DFT results

## wurtzite Al0.86Sc0.14N(0001) thin-film capacitor with its top and bottom Cu(111) electrodes shorted together, thickness 8 cation layers, zigzag-chain ordering of the minority cation, fcc-Cu strained to the film's in-plane lattice, single domain, abrupt interfaces, P pointing from the first layer to the last
r2SCAN+rVV10 results
remark: not checked against measurements
mean cation Bader charge in cation plane 7: 2.33 e
mean cation Bader charge in cation plane 8: 2.23 e

## wurtzite AlN(0001) thin-film capacitor with its top and bottom Pt(110) electrodes shorted together, 8 cation monolayers numbered in the direction of the polarization, single-domain state, abrupt contacts to face-centred cubic Pt strained onto the film
r2SCAN+rVV10 results
remark: not checked against measurements; an electrode reconstructed
mean cation Bader charge in cation plane 7: 2.40 e
mean cation Bader charge in cation plane 8: 2.35 e

## a shorted capacitor of tetragonal (P4mm) KNbO3 (001) between NbO2-ended SrNbO3(001) electrodes, 17 cation planes thick, ending in KO, cubic perovskite SrNbO3 strained to fit the film, abrupt single-domain model, polarity named as it started, planes counted from the interface that the polarization points away from
r2SCAN+rVV10 results
remark: not checked against measurements; the film lost most of its polarization as it relaxed
mean cation Bader charge in cation plane 7: 0.83 e
mean cation Bader charge in cation plane 8: 2.82 e
mean cation Bader charge in cation plane 9: 0.83 e
mean cation Bader charge in cation plane 10: 2.80 e
mean cation Bader charge in cation plane 11: 0.83 e
mean cation Bader charge in cation plane 12: 2.81 e

## short-circuited MoN(0001)/ZrO2(001)/MoN(0001) capacitor with a polar Pca2_1 film and Mo-terminated electrodes, 8 cation layers thick, NiAs-type MoN strained to match the film, single domain with abrupt interfaces, polarization relative to cubic fluorite, layers numbered along the polarization direction
r2SCAN+rVV10 results
remark: not checked against measurements; the electrode is strained by up to 7.6%
mean cation Bader charge in cation plane 7: 2.67 e
mean cation Bader charge in cation plane 8: 2.30 e

## wurtzite Al0.67Sc0.33N(0001) thin-film capacitor with its top and bottom Pt(110) electrodes shorted together, thickness 8 cation layers, zigzag-chain ordering of the minority cation, fcc-Pt strained to the film's in-plane lattice, single domain, abrupt interfaces, P pointing from the first layer to the last
r2SCAN+rVV10 results
remark: not checked against measurements; the electrode is strained by up to 6.5%
mean cation Bader charge in cation plane 7: 2.23 e
mean cation Bader charge in cation plane 8: 2.19 e

## a shorted capacitor of polar (Pca21) Hf0.5Zr0.5O2 (001) between Si-ended MoSi2(001) electrodes, 8 cation planes thick, ordered alloy, tetragonal MoSi2 strained to fit the film, abrupt single-domain model, polarization counted from cubic fluorite, polarized from bottom to top, with one O vacancy in the outermost layer at the top interface, one per 53 Å², neutral cell, planes counted from the interface that the polarization points away from
r2SCAN+rVV10 results
remark: not checked against measurements
mean cation Bader charge in cation plane 7: 2.66 e
mean cation Bader charge in cation plane 8: 2.25 e

## a shorted capacitor of wurtzite AlN (0001) between Cr(110) electrodes, 8 cation planes thick, bcc Cr strained to fit the film, abrupt single-domain model, planes counted from the interface that the polarization points away from
r2SCAN+rVV10 results
remark: not checked against measurements
mean cation Bader charge in cation plane 7: 2.39 e
mean cation Bader charge in cation plane 8: 2.15 e

## a shorted capacitor of tetragonal (P4mm) BaTiO3 (001) between Ni-ended NiAl(001) electrodes, 16 cation planes thick, ending in TiO2 below and BaO above, CsCl-type NiAl strained to fit the film, abrupt single-domain model, polarized toward the top interface, planes counted from the interface that the polarization points away from
r2SCAN+rVV10 results
remark: not checked against measurements
mean cation Bader charge in cation plane 7: 2.29 e
mean cation Bader charge in cation plane 8: 1.56 e
mean cation Bader charge in cation plane 9: 2.29 e
mean cation Bader charge in cation plane 10: 1.56 e
mean cation Bader charge in cation plane 11: 2.29 e
mean cation Bader charge in cation plane 12: 1.56 e

## short-circuited Ir(111)/ZrO2(001)/Ir(111) capacitor with a polar Pca2_1 film, 8 cation planes thick, fcc Ir strained to fit the film, abrupt single-domain model, polarization counted from cubic fluorite, planes counted from the interface that the polarization points away from
r2SCAN+rVV10 results
remark: not checked against measurements; the electrode is strained by up to 6.2%
mean cation Bader charge in cation plane 7: 2.68 e
mean cation Bader charge in cation plane 8: 2.48 e

## shorted parallel-plate capacitor made of (0001)-oriented WZ Al0.67Sc0.33N and (111)-oriented, titanium-terminated TiN electrodes, 8 cation planes thick, ordered alloy with zigzag chains of the rarer cation, rock-salt TiN strained to fit the film, abrupt single-domain model, with 2/3 N added for each outermost cation at its top interface, polarized away from the top interface, planes counted from the interface that the polarization points away from
r2SCAN+rVV10 results
remark: not checked against measurements; the electrode is strained by up to 5.6%; an electrode reconstructed
mean cation Bader charge in cation plane 7: 2.22 e
mean cation Bader charge in cation plane 8: 1.76 e

## wurtzite GaN(0001) capacitor with Mo-terminated MoN(0001) electrodes under short-circuit boundary conditions, 8 cation planes thick, NiAs-type MoN strained to fit the film, single domain, planes counted from the interface that the polarization points away from
r2SCAN+rVV10 results
remark: not checked against measurements; an interface reacted
mean cation Bader charge in cation plane 7: 1.28 e
mean cation Bader charge in cation plane 8: 0.63 e

## short-circuited Ru(0001)/Hf0.5Zr0.5O2(111)/Ru(0001) capacitor with a polar Pca2_1 film, 8 cation planes thick, ordered alloy, hcp Ru strained to fit the film, abrupt single-domain model, polarization counted from cubic fluorite, planes counted from the interface that the polarization points away from
r2SCAN+rVV10 results
remark: not checked against measurements
mean cation Bader charge in cation plane 7: 2.67 e
mean cation Bader charge in cation plane 8: 2.52 e

## a shorted capacitor of wurtzite Zn0.67Mg0.33O (0001) between N-ended TiN(111) electrodes, 8 cation planes thick, ordered alloy with zigzag chains of the rarer cation, rock-salt TiN strained to fit the film, abrupt single-domain model, planes counted from the interface that the polarization points away from
r2SCAN+rVV10 results
remark: not checked against measurements; the electrode is strained by up to 6.1%; an electrode reconstructed
mean cation Bader charge in cation plane 7: 1.41 e
mean cation Bader charge in cation plane 8: 1.42 e

## wurtzite Al0.67Sc0.33N(0001) thin-film capacitor with its top and bottom Nb(110) electrodes shorted together, 8 cation planes thick, ordered alloy with zigzag chains of the rarer cation, bcc Nb strained to fit the film, abrupt single-domain model, planes counted from the interface that the polarization points away from
r2SCAN+rVV10 results
remark: not checked against measurements; the electrode is strained by up to 5.1%
mean cation Bader charge in cation plane 7: 2.22 e
mean cation Bader charge in cation plane 8: 1.79 e

## short-circuited Pt/PbTiO3/Pt heterostructure (tetragonal P4mm film, all layers (001)-oriented), 17 cation planes thick, ending in TiO2, fcc Pt strained to fit the film, abrupt single-domain model, with Sn in place of all the outermost cations at its top interface, polarized away from the top interface, planes counted from the interface that the polarization points away from
r2SCAN+rVV10 results
remark: not checked against measurements
mean cation Bader charge in cation plane 7: 2.29 e
mean cation Bader charge in cation plane 8: 1.43 e
mean cation Bader charge in cation plane 9: 2.29 e
mean cation Bader charge in cation plane 10: 1.43 e
mean cation Bader charge in cation plane 11: 2.29 e
mean cation Bader charge in cation plane 12: 1.43 e

## a shorted capacitor of polar (Pca21) Hf0.5Zr0.5O2 (001) between Co-ended CoSi2(001) electrodes, 8 cation planes thick, ordered alloy, fluorite-type CoSi2 strained to fit the film, abrupt single-domain model, polarization counted from cubic fluorite, polarized from bottom to top, with one O vacancy in the outermost layer at the bottom interface, one per 53 Å², neutral cell, planes counted from the interface that the polarization points away from
r2SCAN+rVV10 results
remark: not checked against measurements; the electrode is strained by up to 5.1%
mean cation Bader charge in cation plane 7: 2.67 e
mean cation Bader charge in cation plane 8: 2.40 e

## a shorted capacitor of polar (Pca21) Hf0.5Zr0.5O2 (001) between W(110) electrodes, 8 cation planes thick, ordered alloy, bcc W strained to fit the film, abrupt single-domain model, polarization counted from cubic fluorite, with 1/2 O removed and 1/2 F added for each outermost cation at its top interface, polarized toward the top interface, planes counted from the interface that the polarization points away from
r2SCAN+rVV10 results
remark: not checked against measurements
mean cation Bader charge in cation plane 7: 2.66 e
mean cation Bader charge in cation plane 8: 2.23 e

## short-circuited WN(0001)/Hf0.5Zr0.5O2(001)/WN(0001) capacitor with a polar Pca2_1 film and N-terminated electrodes, 8 cation planes thick, ordered alloy, NiAs-type WN strained to fit the film, abrupt single-domain model, polarization counted from cubic fluorite, planes counted from the interface that the polarization points away from
r2SCAN+rVV10 results
remark: not checked against measurements; the electrode is strained by up to 7.2%; the relaxation didn't fully converge; an electrode reconstructed
mean cation Bader charge in cation plane 7: 2.67 e
mean cation Bader charge in cation plane 8: 2.58 e

## NiSi2(001)/Pca2_1-ZrO2(001)/NiSi2(001) junction in short circuit with Si termination of both electrodes, 8 cation planes thick, fluorite-type NiSi2 strained to fit the film, abrupt single-domain model, polarization counted from cubic fluorite, planes counted from the interface that the polarization points away from
r2SCAN+rVV10 results
remark: not checked against measurements; the electrode is strained by up to 5.8%; an electrode reconstructed
mean cation Bader charge in cation plane 7: 2.67 e
mean cation Bader charge in cation plane 8: 2.31 e

## wurtzite AlN(0001) thin-film capacitor with its top and bottom Ni(111) electrodes shorted together, 8 cation monolayers numbered in the direction of the polarization, single-domain state, abrupt contacts to face-centred cubic Ni strained onto the film
r2SCAN+rVV10 results
remark: not checked against measurements
mean cation Bader charge in cation plane 7: 2.40 e
mean cation Bader charge in cation plane 8: 2.31 e

## wurtzite ZnO(0001) thin-film capacitor with its top and bottom Ir(111) electrodes shorted together, 8 cation monolayers numbered in the direction of the polarization, single-domain state, abrupt contacts to face-centred cubic Ir strained onto the film
r2SCAN+rVV10 results
remark: not checked against measurements
mean cation Bader charge in cation plane 7: 1.26 e
mean cation Bader charge in cation plane 8: 1.10 e

## short-circuited Pt(111)/Hf0.5Zr0.5O2(001)/Pt(111) capacitor with a polar Pca2_1 film, 8 cation planes thick, ordered alloy, fcc Pt strained to fit the film, abrupt single-domain model, polarization counted from cubic fluorite, polarized from bottom to top, with one O moved from the film's outermost layer into the electrode at the bottom interface, one per 53 Å², neutral cell, planes counted from the interface that the polarization points away from
r2SCAN+rVV10 results
remark: not checked against measurements; the electrode is strained by up to 5.7%; an electrode reconstructed
mean cation Bader charge in cation plane 7: 2.67 e
mean cation Bader charge in cation plane 8: 2.50 e

## TiN(110)/wz-AlN(0001)/TiN(110) stack in short circuit, t_FE = 8 cation layers, B1-TiN strained to the FE lattice, abrupt monodomain model, layer 1 at the interface P points away from
r2SCAN+rVV10 results
remark: not checked against measurements; the electrode is strained by up to 6.0%
mean cation Bader charge in cation plane 7: 2.40 e
mean cation Bader charge in cation plane 8: 2.20 e

## short-circuited TiN(111)/Hf0.5Zr0.5O2(001)/TiN(111) capacitor with a polar Pca2_1 film and Ti-terminated electrodes, 8 cation planes thick, ordered alloy, rock-salt TiN strained to fit the film, abrupt single-domain model, polarization counted from cubic fluorite, polarized from bottom to top, with one O vacancy between cation planes 3 and 4 from the bottom, on a site that is fourfold in the bulk, one per 79 Å², neutral cell, planes counted from the interface that the polarization points away from
r2SCAN+rVV10 results
remark: not checked against measurements; the film became distorted at an interface
mean cation Bader charge in cation plane 7: 2.54 e
mean cation Bader charge in cation plane 8: 1.96 e

## a shorted capacitor of wurtzite Al0.67Sc0.33N (0001) between Al(111) electrodes, 8 cation planes thick, ordered alloy with zigzag chains of the rarer cation, fcc Al strained to fit the film, abrupt single-domain model, with 1/3 N added for each outermost cation at its top interface, polarized toward the top interface, planes counted from the interface that the polarization points away from
r2SCAN+rVV10 results
remark: not checked against measurements; an electrode reconstructed
mean cation Bader charge in cation plane 7: 2.23 e
mean cation Bader charge in cation plane 8: 2.11 e

## (0001)-oriented wurtzite-type AlN between Ru(0001) electrodes at zero bias, 10 cation planes thick, hcp Ru strained to fit the film, abrupt single-domain model, planes counted from the interface that the polarization points away from
r2SCAN+rVV10 results
remark: not checked against measurements
mean cation Bader charge in cation plane 7: 2.40 e
mean cation Bader charge in cation plane 8: 2.40 e
mean cation Bader charge in cation plane 9: 2.39 e
mean cation Bader charge in cation plane 10: 2.28 e

## short-circuited Al(110)/Hf0.5Zr0.5O2(001)/Al(110) capacitor with a polar Pca2_1 film, 8 cation layers, ordered alloy, fcc Al strained to match the film, abrupt interfaces, single domain, polarization referenced to cubic fluorite, layers numbered along the polarization direction
r2SCAN+rVV10 results
remark: not checked against measurements; the electrode is strained by up to 6.9%; an electrode reconstructed
mean cation Bader charge in cation plane 7: 2.66 e
mean cation Bader charge in cation plane 8: 2.19 e

## a shorted capacitor of polar (Pca21) HfO2 (001) between NiO2-ended LaNiO3(001) electrodes, 8 cation planes thick, cubic perovskite LaNiO3 strained to fit the film, abrupt single-domain model, polarization counted from cubic fluorite, planes counted from the interface that the polarization points away from
r2SCAN+rVV10 results
remark: not checked against measurements; the electrode is strained by up to 6.6%; an electrode reconstructed
mean cation Bader charge in cation plane 7: 2.66 e
mean cation Bader charge in cation plane 8: 2.65 e

## short-circuited V/PbTiO3/V heterostructure (tetragonal P4mm film, all layers (001)-oriented), 17 cation planes thick, ending in PbO, bcc V strained to fit the film, abrupt single-domain model, planes counted from the interface that the polarization points away from
r2SCAN+rVV10 results
remark: not checked against measurements; the electrode is strained by up to 7.9%
mean cation Bader charge in cation plane 7: 1.42 e
mean cation Bader charge in cation plane 8: 2.28 e
mean cation Bader charge in cation plane 9: 1.42 e
mean cation Bader charge in cation plane 10: 2.28 e
mean cation Bader charge in cation plane 11: 1.42 e
mean cation Bader charge in cation plane 12: 2.28 e

## short-circuited metal-insulator-metal stack of hexagonal wurtzite AlN(0001) with SrO-terminated SrIrO3(001) on both sides, 8 cation planes thick, cubic perovskite SrIrO3 strained to fit the film, abrupt single-domain model, planes counted from the interface that the polarization points away from
r2SCAN+rVV10 results
remark: not checked against measurements; an electrode reconstructed
mean cation Bader charge in cation plane 7: 2.39 e
mean cation Bader charge in cation plane 8: 2.39 e

## wurtzite AlN(0001) thin-film capacitor with its top and bottom Rh(110) electrodes shorted together, 8 cation monolayers numbered in the direction of the polarization, single-domain state, abrupt contacts to face-centred cubic Rh strained onto the film
r2SCAN+rVV10 results
remark: not checked against measurements
mean cation Bader charge in cation plane 7: 2.40 e
mean cation Bader charge in cation plane 8: 2.30 e

## shorted parallel-plate capacitor made of (0001)-oriented WZ AlN and (001)-oriented, nickel-terminated NiAl electrodes, monodomain film of 8 cation layers, abrupt interfaces, NiAl in the CsCl structure strained to match it, layer 1 at the tail of the polarization vector
r2SCAN+rVV10 results
remark: not checked against measurements; the electrode is strained by up to 6.0%
mean cation Bader charge in cation plane 7: 2.39 e
mean cation Bader charge in cation plane 8: 2.25 e